First-principles data

Crystal; Symmetry; System; Functional; Remark; Result
w-AlN; -; Hf substitutional on Al next to a Li substitutional on Al (Hf_Al–Li_Al), ground-state configuration in each charge state; hybrid DFT (HSE06); not checked against measurements; "ΔEf (q = -1, EF = E_VBM) at a hydrostatic volume change ΔV/V0 = -1.5% 190 meV; ΔEf (q = -1, EF = E_VBM) at a hydrostatic volume change ΔV/V0 = +1.5% -194 meV; change in defect formation energy at -2% biaxial strain in the (001) plane for charge state -1, with the Fermi level at the VBM 810 meV; change in defect formation energy at +2% biaxial strain in the (001) plane for charge state -1, with the Fermi level at the VBM -888 meV; E_form(ε = -1%) − E_form(ε = 0), uniaxial σ ∥ [100], q = -1, EF = EV, lowest-energy orientation 145 meV; E_form(ε = +1%) − E_form(ε = 0), uniaxial σ ∥ [100], q = -1, EF = EV, lowest-energy orientation -172 meV"
Pbcn ZrO2 (010); -; with H2O at Δμ = -1.0 eV (relative to the free molecule, 0 K), most stable termination located; r2SCAN+rVV10; "not checked against measurements; the Pbcn crystal isn't quite a minimum"; water coverage 7.7 H2O per nm²
quartz (SiO2); P3221; Zr substitutional on Si next to interstitial O (Zr_Si–O_i), total spin moment of 0 μB in the 0 charge state and 1 μB in the -1 charge state; HISS; "a lower electronic state was found; such values missed their lab check"; "lattice relaxation energy in charge state 0, starting from the relaxed structure of charge state -1 3.28 eV; lattice relaxation energy in charge state -1, starting from the relaxed structure of charge state 0 5.27 eV"
monoclinic (P21/c) Hf0.5Zr0.5O2 with Al on 3.12% of cation sites and H on 1.56% of anion sites; -; cell and ions relaxed to zero stress, single Zr16Hf15AlO63H SQS cell; DFT (LDA); not checked against measurements; energy referenced to the polar Pca21 structure -38.3 meV per formula unit
third intermediate in the aqueous cleavage of the Si-O bond of Si(OH)F2-OSi(OH)3 (a cluster model of SiO2) by HO2⁻ (keeping its O-O bond); -; "3 further explicit waters, etchant at 1 mol/L, associative path; at this point: adduct"; ωB97M-V/SMD//B3LYP-D4; -; "Wiberg bond order (WBO) of the silicon–oxygen bond to the leaving group 0.36; net atomic charge of the silicon centre from intrinsic atomic orbitals 1.89 e; IAO partial charge of the leaving oxygen atom -0.85 e"
non-crystalline In–Ga–Zn oxide with [In]:[Ga]:[Zn] = 1:1:4; -; "Zn atom (neighbours O at 1.92, 2.02 and 2.14 Å; H at 1.60 Å; nearest metal Zn at 2.99 Å; 1.6 Å from the defect) at an O vacancy holding one H (charge 0; as H on metal; the missing O was bonded to 1 Ga and 2 Zn; nearest metals Zn at 1.7 Å, Ga at 1.8 Å, Zn at 2.1 Å, Zn at 3.1 Å and Zn at 3.2 Å)"; LAK on r2SCAN geometries; "a learned potential made the glass; it may ionize in a larger cell; this form is never the stable one in HSE06"; "s-projected atomic spin population (PAW sphere) 0.009 electrons; p contribution to the atom's net spin in its projector augmented-wave (PAW) sphere 0.014 electrons; spin-up minus spin-down d occupation in the atom's PAW sphere 0.008 electrons"
interstitial H near the interface of SiO2 on relaxed Si0.25Ge0.75(001); -; 0.6 Å into the Si0.25Ge0.75 from interface 2, bonded to 2 Si at charge +1, bonded to 1 Si at charge -1, Fermi level at the VBM of Si0.25Ge0.75, against H2 molecules; HISS; "one site in one model; its rebonding leaves an atom further out short of a bond; not checked against measurements"; "ΔHf (q = 0) 1.40 eV; ΔHf (q = -1) 1.63 eV"
amorphous In-Zn oxide (In:Zn = 1:5); -; O atom (neighbours Zn at 1.96 Å (which has 5 O), Zn at 2.00 Å (4 O), In at 2.10 Å (5 O), In at 2.35 Å (6 O)), defect-free, quenched sample 6, 1 eV broadening, energy scale calibrated to ZnO's measured peak; LAK with a full core hole on r2SCAN geometries; "such values missed their lab check; a learned potential made the glass"; "O K-edge absorption threshold (taken at a cross-section of 0.25 Mb) 531.31 eV; centroid energy of the O K-edge absorption spectrum between 528 and 548 eV 538.81 eV; O K-edge XANES peak energy (peak 1 of 3) 533.0 eV; position of the 2nd of 3 oxygen K-edge absorption peaks 539.3 eV; O K-edge absorption peak energy (3rd of 3 peaks) 543.5 eV"
an O vacancy with added H near the interface of amorphous La2O3 on amorphous SiO2; -; 0.5 Å into the amorphous La2O3 from interface 1; HISS; "one site in one model; the defect moves or rebonds away from this site; a lower state of another sort isn't counted; a lower structure may be missing; the passivant doesn't stay bonded at the defect; includes a wider rearrangement of the stack; an unsure charge correction; not checked against measurements"; binding energy with respect to atomic H (positive = exothermic binding), q = +2 → +2 4.07 eV
GeTe; R3m; polar rhombohedral structure, uniaxial tension along [2-1-13], other stresses relaxed; DFT (r2SCAN); -; minimum phonon frequency over q-points commensurate with a small supercell at a tensile strain of 8.8% (excluding acoustic modes at Γ, imaginary given as negative) 1.01 THz
H-covered Ge(111); -; "reaction GeH4(g) + H* → GeH3* + H2(g) (exchange with a surface group; the molecule's Ge atom gives one of its own H atoms to the leaving group, and takes the surface's) at a surface Ge atom, 1.25 nm² cell"; ωB97M-V//r2SCAN+rVV10 with a CCSD(T) cluster correction; not checked against measurements; "surface reaction barrier from the adsorbed reactant, E_act 2.22 eV; apparent activation energy (TS relative to the separated reactants) 2.06 eV; ΔE‡_rev (adsorbed products) 2.54 eV; effective energy barrier including the desorption step (largest climb from any state to any later state) 2.22 eV"
amorphous In-Ga oxide (In:Ga = 1:5); -; "O atom (neighbours Ga at 1.83 Å (which has 4 O), Ga at 1.95 Å (5 O), In at 2.07 Å (4 O); 2.74 Å from the defect) at an O vacancy (charge +2; the missing O was bonded to 1 In and 2 Ga; nearest metals Ga at 2.2 Å, Ga at 2.4 Å, Ga at 2.8 Å, Ga at 2.8 Å and In at 2.9 Å), 1 eV broadening, energy scale calibrated to ZnO's measured peak"; r2SCAN with half a core hole; "not checked against measurements; a learned potential made the glass"; "O K-edge XAS peak cross-section (1st of 4 peaks) 1.18 Mb; peak absorption cross section at the oxygen K edge (2nd peak out of 4) 0.94 Mb; O K-edge XANES intensity at the top of peak 3 of 4 (as a cross section) 0.49 Mb; maximum cross-section of the 4th of 4 peaks in the O K-edge absorption spectrum 0.56 Mb"
Si2H6* → SiH3SiH2* + H*, Ru(10-15), 2.4 Me-amd nm⁻² precoverage; -; 1.69 nm² cell, Me-amd: N,N'-dimethylacetamidinate; harmonic transition-state theory on r2SCAN+rVV10//rev-vdW-DF2; "the same calculation in rev-vdW-DF2 missed its lab check on clean surfaces' barriers; any barrier to entering the layer is left out"; base-10 logarithm of the reaction probability per incident gas molecule at 300 °C, if not blocked by the layer 0.0
amorphous Ga-Zn oxide (Ga:Zn = 1:5); -; "O atom (bonded to 4 Zn; 2.95 Å from the defect) at an O vacancy (charge +2; the missing O was bonded to 4 Zn; nearest metals Zn at 2.0 Å, Zn at 2.2 Å, Zn at 2.6 Å, Zn at 2.9 Å and Zn at 3.3 Å)"; DFT (r2SCAN); "not checked against measurements; a learned potential made the glass; without the cell's charged background, about 0.2 eV higher per unit of positive charge; with the core hole its sign may differ"; "initial-state O 1s core-level shift (CLS) from the mean O binding energy in the defect-free film 0.55 eV; initial-state ΔBE(O 1s) vs. the same atom without the defect 0.52 eV"
HfZrO4; Pc; Al substitutional on Zr next to a N substitutional on O (Al_Zr–N_O), polar orthorhombic phase, Hf and Zr in alternate (001) planes, charge -1, spin 1/2, on the O site with 1 Hf and 2 Zr at a mean 2.11 Å, about C1 symmetry, nucleus: Al with 5 O at 1.92 to 2.06 Å and 1 N at 1.97 Å, part of the defect, 1.97 Å from the atom with the most spin; hybrid DFT (HSE06); -; "quadrupole coupling constant CQ(²⁷Al) -6.37 MHz; ηQ 0.45; ∫(ρ↑ − ρ↓) dV over the atom's Voronoi cell -0.003 electrons; s-projected spin magnetization within the atom's PAW sphere -0.004 electrons; l = 1 component of the spin population in the atom's PAW sphere -0.004 electrons; atomic d spin population ρd (PAW sphere) 0.001 electrons"
the reaction CCHCHCHC* → CHCHCHC* + C* on Rh(100); -; -; rev-vdW-DF2; this method missed its lab check; forward activation barrier from the adsorbed reactant 1.26 eV
3C-GaP; -; As at an interstitial site (As_i), most stable configuration on the diffusion path; DFT (PBEsol); "a rival form or path lies close; not checked against measurements"; "defect relaxation volume in charge state +1 at EF = E_VBM 26.9 Å³; relaxation volume at charge +1, Fermi level at the bottom of the conduction band 23.5 Å³"
unsupported (001) nanosheet comprising 6 cationic layers of orthorhombic Pca21-ZrO2; -; c-axis polarization, 1×2 cell (53 Å²) containing 1 O vacancy and 2 Sc in place of Zr, the dopants in the outermost cation plane on the P+ side, with 2 OH⁻ adsorbed on P+ and 2 H⁺ on P−; one-shot HSE06 on r2SCAN+rVV10 orbitals and geometries; "not checked against measurements; includes a lasting rearrangement of the host; sensitive to the arrangement of H; the k-mesh can miss a band edge"; "ionisation energy EI on the P+ side 7.50 eV; ionisation energy at the polarisation's negative face 6.45 eV; depth of the conduction band minimum below the vacuum level of the positive polar face 2.35 eV; EA (negative polar face) 1.30 eV; calculated Eg (counting any surface states) 5.15 eV"
hafnon (HfSiO4); -; Co substitutional on Hf (Co_Hf), total spin moment of 6 μB in the +1 charge state and 5 μB in the 0 charge state; hybrid DFT (HSE06); "the same atoms are lower as another defect; the spin is unsure"; "charge-state transition level (1+/0) referenced to the VBM 0.33 eV; charge-state transition level (1+/0) under the CBM 6.91 eV"
PtAl2; Fm-3m; In substitutional on Al (In_Al), chemical potentials bounded by the elemental phases or spontaneous vacancy formation, competing compounds not considered; optB86b-vdW on r2SCAN geometries; not checked against measurements; "solution energy of In under Pt-rich conditions, relative to bulk In -0.34 eV; solution energy of In under Al-rich conditions, relative to bulk In 0.99 eV"
reactant complex of the gas-phase ligand exchange Ti(CH3)2Cp2 + AlH3 → TiH(CH3)2Cp + AlH2Cp; -; total electron spin 0; PBE0-D3(BJ)//ωB97X-D3(BJ); not checked against measurements; H(298 K) − ΣH(free reactants, 298 K) -52.9 kJ mol⁻¹
polar orthorhombic (Pca21) HfO2 with Sn on 6.25% of the cation sites; -; (111) film at -2% biaxial strain, one quasi-random Hf30Sn2O64 cell, uniform polarization reversal through the tetragonal structure; DFT (r2SCAN); "not checked against measurements; the band's highest image may be no saddle"; barrier height for polarization switching 55.2 meV per formula unit
non-crystalline In–Ga–Zn oxide with [In]:[Ga]:[Zn] = 2:1:3; -; "Zn atom (bonded to 3 O and 1 H; to 4 O without the defect; 1.84 Å from the defect) at an O vacancy holding one H (charge -1; as H on metal; the missing O was bonded to 2 In and 2 Zn; nearest metals Zn at 1.7 Å, In at 1.8 Å, Zn at 2.0 Å, In at 2.4 Å and In at 3.5 Å)"; HSE06 on r2SCAN geometries; "such values missed their lab check; a learned potential made the glass; it may ionize in a larger cell; metals trap two of the electrons, and in HSE06 such forms are almost never as stable as charge +1"; C_Q (e²qQ/h) of ⁶⁷Zn 34.8 MHz
aminated monoclinic HfO2(001), with 3.8 bridging NH2 and 3.8 bridging OH per nm²; -; "surface Hf atom (bonded to 5 O, and to O of the adsorbate; 1.2 Å below the adsorbate-free surface's top heavy atom) beside reacted O3 (split into HO2 (with H from the slab, on Hf) and H2NO (with NH2 from the slab, with no bond to the surface)), coverage 0.95 per nm²"; r2SCAN ΔSCF on r2SCAN+rVV10 geometries; "its lab check passed, but had no case like this; the surface is metastable, as it has a lower form; other products may be lower; less sure for a transition metal in a compound"; "Hf 4f7/2 binding energy shift relative to the substrate peak -0.14 eV; Hf 4f7/2 core-level shift excluding final-state screening, relative to the same line of the substrate -0.26 eV; ΔBE_final(Hf 4f7/2) vs. substrate peak 0.12 eV"